First-principles data

transition-state theory on rev-vdW-DF2//r2SCAN+rVV10 (no better than guessing on published processes) run on pair of bare Cu(111) and, as its reference, amorphous HfO₂ with 6.7 OH/nm², initial uptake of tetrakis(ethylmethylamido)hafnium with no inhibitor, precursor at 10 Pa (remark: this method missed its lab check on sticking probabilities; first steps on ideal surfaces, not a film's selectivity; one patch of a glass that a learned potential made; this approach missed its lab check on selectivity; uptake on Cu(111) may be too high; uptake on HfO2 may be too high) finished: log10 of the ratio of the uptake rate on Cu(111) to that on HfO₂ at 150 °C = 0.0, log10 of the ratio of the uptake rate on Cu(111) to that on HfO₂ at 250 °C = -0.4, log10 of the ratio of the uptake rate on Cu(111) to that on HfO₂ at 350 °C = -1.5